Compound & System & Functional & Longest C-C bond length within the adsorbate [Å] & Longest C-O bond length within the adsorbate [Å] \\
\hline
Ru(C2H5)Cp(CO)2 adsorbed on Ru(10-15) precovered with 4.1 C2H5 per nm² & 1.69 nm² cell & rev-vdW-DF2 & 1.53 & 1.25 \\